Calculated properties

Task: estimate the r2SCAN meta-GGA result for a (0 1 0)-oriented surface of orthorhombic LaAu$_{3}$Al$_{3}$ (Pmmn) (t$_{film}$ = 10.6 Å).
Answer: work function φ 4.17 eV

Task: estimate the r2SCAN meta-GGA result for the (100) surface of HfZrMo (I4mm) (6.7 Å film) (remark: doubtful: the cells may differ in a second way, such as a distortion that only some of them made, so their differences needn't come from the stated change).
Answer: work function φ 3.44 eV

Task: estimate the rev-vdW-DF2 result for a slab model of the (100) surface of Ag$_{4}$In$_{5}$ (~10 Å thick, outermost In replaced by Sn).
Answer: work function φ 4.29 eV

Q: What does optB88-vdW give for a slab model of the (10-10) surface of Ta$_{2}$NbP$_{3}$ (approximately 10 Å in thickness, {11-20}-oriented in the parent hexagonal frame, tungsten in place of the outermost tantalum)?
A: The work function φ is 4.65 eV.

Task: estimate the HSE12s result for a (1 1 0)-oriented surface of L21 NbNi$_{2}$Sn (t$_{film}$ = 10.8 Å).
Answer: work function φ 4.66 eV

Q: What does HSE06 hybrid DFT give for a (11-20)-oriented surface of trigonal V$_{2}$Fe (P-3m1) (t$_{film}$ = 8.1 Å)?
A: The work function φ is 4.82 eV.

Q: What does r2SCAN meta-GGA give for a (1 0 0)-oriented surface of tetragonal Ta$_{6}$CrRu (I4/mmm) (t$_{film}$ = 8.9 Å)?
A: The work function φ is 4.66 eV.

Task: estimate the r2SCAN meta-GGA result for a (0 0 1)-oriented surface of tetragonal TiCuSb (I4/mmm) (t$_{film}$ = 13.4 Å).
Answer: work function φ 3.69 eV

Task: estimate the r2SCAN+D3(BJ) result for the (100) surface of Ga2Al3O8 (C2/m) (9.0 Å film).
Answer: work function φ 7.09 eV

Task: estimate the DFT (PBEsol) result for the (001) surface of Pd4Al (P213) (9.9 Å film).
Answer: work function φ 4.73 eV

Q: What does r2SCAN meta-GGA give for the (001) surface of YPdGe2 (Cmcm) (8.5 Å film)?
A: The work function φ is 4.04 eV.

Q: What does HSE06 hybrid DFT give for a slab model of the (11-20) surface of InGaTe (~8 Å thick, outermost In replaced by Sc) (remark: doubtful)?
A: The work function φ is 4.72 eV.